DFT results

Q: What does r2SCAN+rVV10 give for a surface Co atom (bonded to 9 Co, and to 2 C of the adsorbate; 0.1 Å above the adsorbate-free surface's top heavy atom) beside intact adsorbed C2H4 on clean Co(0001) (areal coverage of 1.19 per square nanometer)?
A: The shortest bond length Co-Co is 2.44 Å, the longest bond length Co-Co is 2.49 Å and the bond length Co-C (to the adsorbate) is 2.06 Å.